Within GFN1-xTB (tight binding), hexagonal ordered Sn0.5Ge0.5 (space group P63mc) is found to have an average volume per atom of 28 Å³ per atom.
Measurements on K3Sb (Fm-3m) find a band gap of 1.4 eV (cubic, p-type photocathode). Within DFT (LDA), cubic K3Sb (space group Fm-3m) is found to have a theoretical minimum direct band gap of 1.040 eV.
Within MACE-MPA-0 (machine-learned potential), orthorhombic Hf1 Si8 Ti1 Zr2 (space group Amm2) is found to have an E_form of -0.6 eV/atom.
CuPt-type In0.5Ga0.5P ((0001) in-plane biaxial strain of +2%) was studied in DFT (LDA), where its lowest optical-branch frequency at the BZ center (negative for an imaginary mode) equals 63.74 cm^-1.